{"compound": "VTa2N3", "space_group": "P-6", "system": "+1.6% uniaxial strain along [1-100]", "method": "PBEsol", "strain energy E_s [meV per atom]": 3.385, "tension-positive uniaxial stress [GPa]": 6.436}
{"compound": "SrCaO2", "space_group": "R-3m", "system": "+2.4% uniaxial strain along [0001], other dimensions held", "method": "PBE", "directional harmonic mean hole mass ⟨1/m_h*⟩⁻¹ [m_e]": 0.862, "strain energy E_s [meV per atom]": 5.077, "tension-positive uniaxial stress [GPa]": 4.269}